Calculated properties

According to HSE06, the CNTaTi(11-20) surface in R3m (6.1 Å film) has a work function of 3.8 eV.
According to PET-OMAD-S (machine-learned potential), TaTi2NbAl4 in I4/mmm has a polycrystalline shear modulus in the Voigt-Reuss-Hill approximation of 60.31 GPa, an aggregate Young's modulus Y (VRH) of 156.1 GPa, a highest phonon frequency at q = 0 for the cell used in the calculation of 330.2 1/cm, a ΔE_mix vs. P4/mmm TiNbAl₂ and P4/mmm TaTiAl₂ of 0.262 meV per atom and a ν (Hill average) of 0.294.
According to r²SCAN, CuIn in P6₃/mmc has a lattice parameter a of 7.795 Å and a c of 4.224 Å.
According to MACE-MPA-0 (machine-learned potential), bismuth replacing tellurium (next to 2 V and 1 Zr) in a sheet of Te₆V₂Zr (1 in 18) has a substitutional energy of 1.1 eV.
At the HSE06+D3(BJ) level, an atomically thin sheet of HfSe₂TaTe₂ in C2/m (2 layers) shows a work function of 4.5 eV.
At the r²SCAN level, FN₂Sr₂ in C2/c shows a minimum distance between any two atoms of 1.325 Å.
At the vdW-DF3-opt1 level, the N₄NbTa₂Zr(11-20) surface in P-6m2 (7.5 Å film) shows a work function of 4.1 eV.
At the PBEsol level, PdPt2CoNi in P4mm shows a density of states within about 0.4 eV of the Fermi energy of 1.356 states/eV per atom, an electron spin polarization in an energy window around E_F of -38.51 % and a maximum local spin moment of 1.893 μB.